Computed values

r2SCAN gives the (100) surface of Pd6CuAl2 in Fmmm (4.0 Å film) a mean NN distance of 2.496 Å, a film thickness t from the outermost nuclear positions of 2.186 Å and a minimum distance between any two atoms of 2.481 Å.
r2SCAN predicts that the (11-20) surface of wurtzite AlP in P63mc (11.6 Å film) has a mean NN distance of 2.332 Å, a film thickness t from the outermost nuclear positions of 9.956 Å and a minimum distance between any two atoms of 2.289 Å.